Simulation summary

| Crystal | Symmetry | System | Functional | DOS within ~0.4 eV of E_F [states/eV per atom] |
|---|---|---|---|---|
| cubic ScZrIrAg | F-43m | neutral Zr antisite on the Ag site, simulation box of 32 atoms | optB88-vdW | 0.808 |
| Ti5Nb3N8 | P-1 | Mo substituting for Nb (site 1 of 2), 1 in 6 | DFT-r2SCAN | 0.419 |